LAK on r2SCAN geometries gives an O atom (bonded to 3 Ga; 3.56 Å from the defect) at interstitial H (charge -1; as H on metal; nearest metals Ga at 1.6 Å, Ga at 2.5 Å, Ga at 3.0 Å, Ga at 3.2 Å and Ga at 3.3 Å) in Ga2O3 with an amorphous structure (remark: such values missed their lab check; a learned potential made the glass; usually not the lowest form at this charge; includes a lasting rearrangement of the glass) a ¹⁷O quadrupole coupling constant (C_Q) of 5.01 MHz.
r2SCAN on HSE06 geometries gives a substitutional germanium dopant paired with a carbon self-interstitial in diamond (C) (charge -1, spin 1/2, about Cs symmetry, nucleus: C with 3 C at 1.33 to 1.40 Å, part of the defect and with the most spin) a Voronoi atomic spin population ρ of 0.662 electrons.